* In6Sn (space group C2/m, #12), (110) facet, thickness t = 9.7 Å: DFT-PBEsol electron work function 3.94 eV
* LiBe2PbGe (space group P4/nmm), (100) surface, 3.9 Å film: DFT-PBE electron work function 4.21 eV
* TiNbGe4 (space group F222, #22), (110) facet, thickness t = 8.7 Å: DFT-PBEsol electron work function 4.20 eV
* Cr2MoS6 (space group C2/m, #12), two-dimensional crystal, 2 layers thick: DFT-r2SCAN (remark: doubtful) electron work function 5.93 eV
* Li5Sn2 (space group R-3m, #166), (0001) facet, thickness t = 13.2 Å: DFT-PBE electron work function 3.43 eV
* In2GaAsSb2 (space group Imm2, #44), (010) facet, thickness t = 13.5 Å: rVV10 (remark: doubtful) electron work function 4.62 eV
* GaAlSbBi (space group R3m, #160), (11-20) facet, thickness t = 6.7 Å: DFT-PBE electron work function 4.50 eV
* VS2 (space group P-3m1), sheet, 4 layers: DFT (LDA) electron work function 5.75 eV
* YTi2Ga4 (space group I4/mmm, #139), (101) facet, thickness t = 4.2 Å: DFT (LDA) electron work function 4.60 eV
* YNi2B2C (space group I4/mmm, #139), (100) facet, thickness t = 7.1 Å: DFT-PBE electron work function 4.09 eV
* CuInO2 (space group R3m, #160), (11-20) facet, thickness t = 5.1 Å: PW91 electron work function 4.68 eV
* Hf2Cd (space group I4/mmm), (001) surface, 20.6 Å film: r²SCAN+rVV10 electron work function 4.35 eV
* Ca3Cu2O4Cl2 (space group I4/mmm, #139), (101) facet, thickness t = 7.6 Å: DFT-PBEsol electron work function 5.26 eV
* PdSeS (space group Pca2_1, #29), (100) facet, thickness t = 11.4 Å: DFT-PBEsol electron work function 5.13 eV
* PdAu2, (001)-oriented film, approximately 12 Å thick, with Ag on the outermost Au sites: DFT (LDA) electron work function 4.82 eV
* WTe2, indium-on-tungsten substitution in a sheet, with 25% indium: DFT (LDA) electron work function 4.74 eV
* WGeSi (space group Fmm2, #42), (010) facet, thickness t = 7.0 Å: DFT-r2SCAN electron work function 4.41 eV
* Mo, (111) facet, thickness t = 7.2 Å: DFT-PBE electron work function 4.09 eV; vs measured: work function = 4.3 eV (single crystal, (111) face, thermionic emission)
* Ta3Ga2, (100) film, about 10 Å thick, with B for the outermost Ga: DFT-PBE electron work function 3.81 eV
* TiGe2, (010)-oriented film, approximately 11 Å thick, with Si on the outermost Ge sites: DFT-r2SCAN electron work function 4.67 eV
* NbSSe (space group P6_3mc, #186), two-dimensional crystal, 3 layers thick: DFT (LDA) (remark: doubtful) electron work function 5.96 eV
* SnBi, (001)-oriented film, thickness: approx. 10 Å: DFT-PBEsol electron work function 4.07 eV
* rock-salt InN, (001) facet, thickness t = 4.7 Å: DFT (LDA) (remark: doubtful) electron work function 4.65 eV
* MgHgS2 (space group P4/mmm), (110) surface, 10.9 Å film: DFT-PBEsol electron work function 5.05 eV